Calculated properties

When the fragmentation of gaseous CF₃OCHF₂ into CF₃O and CHF₂⁻ upon electron capture (parent molecule: difluoromethyl trifluoromethyl ether) is calculated with ωB97M-V//ωB97X-D3(BJ) (remark: not checked against measurements), the thermodynamic threshold energy at 0 K is 3.75 eV. When the gas-phase dissociative ionization e⁻ + IrCp(CO)(NH3) → IrCp(CO)⁺ + NH3 + 2 e⁻ is calculated with ωB97M-V//ωB97X-D3(BJ) (remark: not checked against measurements), the thermodynamic threshold energy at 0 K is 8.40 eV. We ran B2GP-PLYP-D3(BJ)//ωB97X-D3(BJ) on the electron-attachment-induced fragmentation of vapor-phase SnH₃Br into SnH₃⁻ and neutral Br (remark: not checked against measurements) and found that its thermodynamic threshold energy at 0 K is 1.58 eV. When the gas-phase ion-pair formation e⁻ + AlMe(nBu) → AlMe⁺ + nBu⁻ + e⁻ is calculated with CCSD(T)//ωB97X-D3(BJ) (remark: not checked against measurements), the thermodynamic threshold energy at 0 K is 9.47 eV.